{"formula": "WMoSe2Te2", "sg": "P-6m2", "case": "Sb substituting for Mo, 1 in 4", "xc": "PBE", "remark": "doubtful: it includes the strain energy of another functional's geometry", "energy of substitution [eV]": 2.84}